PBEsol gives NiMo2 [Fm-3m] a volume of 15.3 Å³ per atom.